Simulation summary

Compound, Symmetry, Method, Spontaneous polarization [μC cm⁻²]
Sr3Sn2GeTe6, Pm, "rev-vdW-DF2, at 0 K, by one route", 26.8
monoclinic Ti3Sn4Ge2F24, #5, "rev-vdW-DF2, at 0 K, by one route", 39.2
rhombohedral Bi2CdPdO6, #146, "vdW-DF3-opt2, at 0 K, by one route", 77.7
rhombohedral LiSbO3, #161, "r²SCAN+rVV10, at 0 K, by one route", 34.6